[scalar-relativistic r²SCAN] single gas-phase pair of neutral Pd and Hf atoms, lowest state found, impact parameter b = 0, vs. Ecm (remark: not checked against measurements; lacks spin-orbit coupling, which matters here): minimum interatomic separation R_min in a collision at 1 eV = 1.770 Å, minimum interatomic separation R_min in a collision at 3 eV = 1.709 Å, minimum interatomic separation R_min in a collision at 10 eV = 1.577 Å, minimum interatomic separation R_min in a collision at 30 eV = 1.398 Å, minimum interatomic separation R_min in a collision at 100 eV = 1.162 Å
[scalar-relativistic Hartree-Fock] single gas-phase pair of neutral B and Rh atoms, lowest state found, impact parameter b = 0, vs. Ecm (remark: not checked against measurements): minimum interatomic separation R_min in a collision at 1000 eV = 0.3829 Å, minimum interatomic separation R_min in a collision at 3000 eV = 0.2431 Å
[scalar-relativistic r²SCAN] an isolated pair of neutral B and Cr atoms, lowest electronic state found, head-on collision, by centre-of-mass energy (remark: not checked against measurements): minimum interatomic separation R_min in a collision at 1 eV = 1.409 Å, minimum interatomic separation R_min in a collision at 3 eV = 1.292 Å, minimum interatomic separation R_min in a collision at 10 eV = 1.098 Å, minimum interatomic separation R_min in a collision at 30 eV = 0.899 Å, minimum interatomic separation R_min in a collision at 100 eV = 0.688 Å, minimum interatomic separation R_min in a collision at 300 eV = 0.4976 Å
[scalar-relativistic PBE0] single gas-phase pair of neutral As and Sn atoms, lowest state found, impact parameter b = 0, vs. Ecm (remark: not checked against measurements): minimum interatomic separation R_min in a collision at 1 eV = 1.874 Å, minimum interatomic separation R_min in a collision at 3 eV = 1.792 Å, minimum interatomic separation R_min in a collision at 10 eV = 1.623 Å, minimum interatomic separation R_min in a collision at 30 eV = 1.402 Å, minimum interatomic separation R_min in a collision at 100 eV = 1.131 Å, minimum interatomic separation R_min in a collision at 300 eV = 0.899 Å
[scalar-relativistic ωB97M-V] an isolated pair of neutral O and Na atoms, lowest electronic state found, head-on collision, by centre-of-mass energy (remark: not checked against measurements): minimum interatomic separation R_min in a collision at 1 eV = 1.418 Å, minimum interatomic separation R_min in a collision at 3 eV = 1.336 Å, minimum interatomic separation R_min in a collision at 10 eV = 1.169 Å, minimum interatomic separation R_min in a collision at 30 eV = 0.906 Å, minimum interatomic separation R_min in a collision at 100 eV = 0.648 Å, minimum interatomic separation R_min in a collision at 300 eV = 0.465 Å
[scalar-relativistic CCSD(T)] single gas-phase pair of neutral O and Sn atoms, lowest state found, impact parameter b = 0, vs. Ecm (remark: not checked against measurements): minimum interatomic separation R_min in a collision at 1 eV = 1.423 Å, minimum interatomic separation R_min in a collision at 3 eV = 1.384 Å, minimum interatomic separation R_min in a collision at 10 eV = 1.290 Å, minimum interatomic separation R_min in a collision at 30 eV = 1.140 Å, minimum interatomic separation R_min in a collision at 100 eV = 0.906 Å, minimum interatomic separation R_min in a collision at 300 eV = 0.679 Å
[scalar-relativistic CCSD(T)] single gas-phase pair of neutral N and Al atoms, lowest state found, impact parameter b = 0, vs. Ecm (remark: not checked against measurements): minimum interatomic separation R_min in a collision at 1000 eV = 0.2974 Å, minimum interatomic separation R_min in a collision at 3000 eV = 0.1675 Å
[scalar-relativistic r²SCAN] an isolated pair of neutral Sb and Te atoms, lowest electronic state found, head-on collision, by centre-of-mass energy (remark: not checked against measurements): minimum interatomic separation R_min in a collision at 1000 eV = 0.740 Å, minimum interatomic separation R_min in a collision at 3000 eV = 0.532 Å
[scalar-relativistic PBE0] an isolated pair of neutral Kr and Rb atoms, lowest electronic state found, head-on collision, by centre-of-mass energy (remark: not checked against measurements): minimum interatomic separation R_min in a collision at 1 eV = 2.638 Å, minimum interatomic separation R_min in a collision at 3 eV = 2.301 Å, minimum interatomic separation R_min in a collision at 10 eV = 1.923 Å, minimum interatomic separation R_min in a collision at 30 eV = 1.568 Å, minimum interatomic separation R_min in a collision at 100 eV = 1.183 Å, minimum interatomic separation R_min in a collision at 300 eV = 0.884 Å
[scalar-relativistic LDA] single gas-phase pair of neutral Zn and Pb atoms, lowest state found, impact parameter b = 0, vs. Ecm (remark: not checked against measurements): minimum interatomic separation R_min in a collision at 300 eV = 0.918 Å, minimum interatomic separation R_min in a collision at 1000 eV = 0.677 Å, minimum interatomic separation R_min in a collision at 3000 eV = 0.499 Å
[scalar-relativistic Hartree-Fock] single gas-phase pair of neutral Fe and Hf atoms, lowest state found, impact parameter b = 0, vs. Ecm (remark: not checked against measurements): minimum interatomic separation R_min in a collision at 300 eV = 0.837 Å, minimum interatomic separation R_min in a collision at 1000 eV = 0.633 Å, minimum interatomic separation R_min in a collision at 3000 eV = 0.4584 Å
[scalar-relativistic MP2] an isolated pair of neutral Ar and Os atoms, lowest electronic state found, head-on collision, by centre-of-mass energy (remark: not checked against measurements; lacks spin-orbit coupling, which matters here): minimum interatomic separation R_min in a collision at 1 eV = 2.298 Å, minimum interatomic separation R_min in a collision at 3 eV = 1.955 Å, minimum interatomic separation R_min in a collision at 10 eV = 1.616 Å, minimum interatomic separation R_min in a collision at 30 eV = 1.348 Å, minimum interatomic separation R_min in a collision at 100 eV = 1.071 Å
[scalar-relativistic Hartree-Fock] single gas-phase pair of neutral K and Ta atoms, lowest state found, impact parameter b = 0, vs. Ecm (remark: not checked against measurements): minimum interatomic separation R_min in a collision at 300 eV = 0.844 Å, minimum interatomic separation R_min in a collision at 1000 eV = 0.603 Å, minimum interatomic separation R_min in a collision at 3000 eV = 0.4281 Å
[scalar-relativistic MP2] single gas-phase pair of neutral Ne and Zn atoms, lowest state found, impact parameter b = 0, vs. Ecm (remark: not checked against measurements): minimum interatomic separation R_min in a collision at 1 eV = 2.009 Å, minimum interatomic separation R_min in a collision at 3 eV = 1.652 Å, minimum interatomic separation R_min in a collision at 10 eV = 1.335 Å, minimum interatomic separation R_min in a collision at 30 eV = 1.095 Å, minimum interatomic separation R_min in a collision at 100 eV = 0.853 Å, minimum interatomic separation R_min in a collision at 300 eV = 0.623 Å
[scalar-relativistic PBE0] single gas-phase pair of neutral Ti and Kr atoms, lowest state found, impact parameter b = 0, vs. Ecm (remark: not checked against measurements): minimum interatomic separation R_min in a collision at 1000 eV = 0.553 Å, minimum interatomic separation R_min in a collision at 3000 eV = 0.3838 Å
[scalar-relativistic Hartree-Fock] single gas-phase pair of neutral F and Rh atoms, lowest state found, impact parameter b = 0, vs. Ecm (remark: not checked against measurements): minimum interatomic separation R_min in a collision at 1 eV = 1.550 Å, minimum interatomic separation R_min in a collision at 3 eV = 1.475 Å, minimum interatomic separation R_min in a collision at 10 eV = 1.313 Å, minimum interatomic separation R_min in a collision at 30 eV = 1.113 Å, minimum interatomic separation R_min in a collision at 100 eV = 0.870 Å, minimum interatomic separation R_min in a collision at 300 eV = 0.661 Å